With r2SCAN meta-GGA, we obtain for trigonal Zn8CaLi3 (P3m1) a reflectivity (450 nm) of 71 %, a reflectivity (550 nm) of 70 %, a reflectivity (633 nm) of 71 % and a reflectivity (650 nm) of 71 %.

With r2SCAN+rVV10, we obtain for La6SnS5 (C2/m) a reflectivity (450 nm) of 26 %, a reflectivity (550 nm) of 26 %, a reflectivity (633 nm) of 36 % and a reflectivity (650 nm) of 37 %.